r2SCAN+rVV10 predicts that tin(100) deposited on lithium metasilicate (100) (remark: this method failed a lab check: a work of adhesion's change between two substrates) has an interfacial cleavage energy of 0.32 J m-2, an interfacial work of adhesion (bounded above by 2γ of the metal) of 0.32 J m-2 and a contact angle of 118 degrees.
HSE06 + SOC predicts that germanium/Al0.9375Ga0.0625As0.9375Sb0.0625, (110) orientation, at the in-plane lattice constant of Ge (remark: this method failed a lab check: barrier for electrons) has a ΔEc (second layer relative to the first layer) of -0.002 eV.
r2SCAN+rVV10 predicts that a P-4m2 Ga2AsP(100) [zincblende (110)]/P4/nmm praseodymium oxyiodide (001) junction has a work of separation (WoS) of 0.18 J m-2, a shortest interatomic distance across the interface of 3.78 Å and a dipole-induced potential shift at the interface of 0.12 eV.
r2SCAN+rVV10 gives a P-31m ditantalum nitride (0001)/P21/c lanthanum oxyorthosilicate (010) junction (remark: this method failed a lab check: work of separation) a work of separation (WoS) of 1.55 J m-2.
r²SCAN predicts that Ni in place of Ti at the interface of TiSi(111) on Si(001) (1.12×10¹⁴ per cm²) (remark: another sort of site lies lower; an idealized interface; this method failed its lab check) has an interfacial segregation energy relative to bulk TiSi of -0.97 eV and a change in the conduction-band Schottky barrier with dopant segregation (doped − undoped) of 0.01 eV.
r²SCAN predicts that crystalline NbTaN2 on amorphous Al2O3 (remark: a learned potential made the glass) has a work function of the separated electrode of 4.888 eV and a work of adhesion Wad for rigid separation of 1.042 J m-2.
r2SCAN+rVV10 with HSE06 band edges predicts that an I41/amd dimolybdenum nitride (001) contact on Fm-3m lithium iodide (100) (remark: this method failed a lab check: a barrier's change between two metals on one substrate) has an n-SBH of 1.97 eV and a p-SBH of 3.00 eV.
r2SCAN with HSE06 band edges gives Pt3In on InAs(001) (remark: this method failed its lab check) an n-SBH of -0.51 eV and a p-SBH of 0.75 eV.